Crystal	Case	Theory	Remark	Result
cyclo[CCH(O)CHCH2CHCH](ads) + O(ads) → cyclo[CCH(O)CHCHCHCH](ads) + OH(ads) on Ir(211)	-	harmonic transition-state theory on r2SCAN+rVV10//rev-vdW-DF2	the same calculation in rev-vdW-DF2 missed its lab check on barriers	200 °C forward rate constant per site at unit coverages, log10(k/s⁻¹) -0.7; 300 °C forward rate constant per site at unit coverages, log10(k/s⁻¹) 1.8; 400 °C forward rate constant per site at unit coverages, log10(k/s⁻¹) 3.5; log10 kb (s⁻¹ per site, unit coverages) at 300 °C 0.4
surface reaction HCO_ads → CH_ads + O_ads on NiSi(111), Ni/Si termination	-	harmonic transition-state theory on optB88-vdW//rev-vdW-DF2	the same calculation in rev-vdW-DF2 missed its lab check on barriers	decadic logarithm of the forward rate coefficient in s⁻¹ at 200 °C 7.7; decadic logarithm of the forward rate coefficient in s⁻¹ at 300 °C 8.7; decadic logarithm of the forward rate coefficient in s⁻¹ at 400 °C 9.3; log10 kb (s⁻¹ per site, unit coverages) at 300 °C -0.6
Al(CH3CH(CH2)CH3)2(N(CH3)2) adsorbed on Al-terminated Al3Ti(110)	-	detailed balance with unit sticking on rev-vdW-DF2	this method missed its lab check on binding energies	log10 of the thermal desorption rate constant k_des in s⁻¹ at 200 °C 0.2; log10 of the thermal desorption rate constant k_des in s⁻¹ at 300 °C 3.5; log10 of the thermal desorption rate constant k_des in s⁻¹ at 400 °C 5.8
amorphous phase of In-Ga-Zn-O with 1:3:6 cation stoichiometry	In atom (neighbours O at 2.00, 2.09, 2.19, 2.22 and 2.25 Å; nearest metal Zn at 3.02 Å; 3.99 Å from the defect) at interstitial H (charge 0; as H on metal; nearest metals Zn at 1.8 Å, Zn at 1.8 Å, Zn at 2.1 Å, Zn at 2.4 Å and Ga at 3.0 Å)	LAK on r2SCAN geometries	a learned potential made the glass; the structure isn't a minimum in HSE06; this form is never the stable one in HSE06	s contribution to the local spin moment in the PAW sphere -0.002 electrons; p spin population ρp inside the atom's PAW sphere -0.001 electrons; net spin of d character in the atom's projector augmented-wave sphere 0.001 electrons